Crystal  System  Theory  Remark  Result
Si(100)-(2×1), with one H on each dimer atom  reaction Si-H* + MoCl5 → Si-Cl* + MoHCl4 (ligand's swap with surface hydrogen), 1.18 nm² cell  HSE06-D3(BJ)//r²SCAN+rVV10 with a ωB97M-V cluster correction  not checked against measurements  activation barrier (from the adsorbed state) 0.75 eV; transition-state energy (relative to the separated reactants) -0.16 eV; reverse barrier (from the adsorbed products) 0.87 eV; overall barrier (largest rise from any state to a later one, desorption included) 0.75 eV
methylated amorphous SiO2 (a model of SiOCH), with 2.8 Si-CH3 and 1.4 OH per nm², carrying the product of Ru(chd)(CO)3 → Ru(chd)(CO)2* + CO  reaction Ru(chd)(CO)2* + H2 → Ru(chd)(CO)2(H2) (which leaves the surface), 1.45 nm² cell  optB88-vdW//r²SCAN+rVV10  not checked against measurements; one patch of a glass that a learned potential made; the slab may have a lower form  activation barrier (from the adsorbed state) 0.36 eV; transition-state energy (relative to the separated reactants) 0.23 eV; reaction energy (from the separated reactants to the adsorbed products) -0.27 eV; reaction energy (from the separated reactants to the separated products) 0.42 eV; desorption energy of the gaseous product 0.69 eV
clean Ge(001)-2×1  reaction Si2H6(g) → Si2H5* + H* (dissociative adsorption; Si2H5 goes to the Ge atom and H to the Si atom) at the two atoms of one dimer (bare Ge and bare Si), 2.56 nm² cell  r²SCAN+rVV10  this method missed its lab check on barriers  activation barrier (from the adsorbed state) 0.30 eV; transition-state energy (relative to the separated reactants) -0.30 eV; reverse barrier 1.83 eV; overall barrier (largest rise from any state to a later one) 0.30 eV
(100) germanium with a 2×1 dimer reconstruction and every dimer atom singly H-terminated  etch step (*Ge)2(*GeH)GeH + H2O(g) → (*Ge)2(*GeH)Ge(OH) + H2(g) (H2O replacing H), 1.28 nm² cell  RPBE//r²SCAN+rVV10  r2SCAN+rVV10 missed its lab check on barriers  activation barrier (from the adsorbed state) 1.77 eV; transition-state energy (relative to the separated reactants) 1.85 eV; reverse barrier (from the adsorbed products) 1.72 eV; overall barrier (largest rise from any state to a later one, desorption included) 1.85 eV
a-Al₂O₃ with a surface OH coverage of 7.2 per nm²  reaction Mo(C6H6)2 → Mo(C6H6)* + C6H6 at a full inhibitor layer of bis(dimethylamino)dimethylsilane (bound by SiMe2(NMe2)2 + H* → SiC4H12N* + C2H7N; 1.8 per nm²), 1.11 nm² cell  r²SCAN+rVV10  not checked against measurements; from a constrained structure, not a true saddle; one patch of a glass that a learned potential made; the slab has a lower form  activation barrier (from the adsorbed state) 1.68 eV
β-Si₃N₄(0001) bearing 6.0 NH₂ groups and 6.0 NH groups per nm²  reaction N-H* + ZnEt2 → N-ZnEt* + C2H6 (first ligand exchange), 1.50 nm² cell  r²SCAN+rVV10  this method missed its lab check on barriers  activation barrier (from the adsorbed state) 1.28 eV; transition-state energy (relative to the separated reactants) 0.53 eV; reverse barrier (from the adsorbed products) 1.78 eV; overall barrier (largest rise from any state to a later one, desorption included) 1.28 eV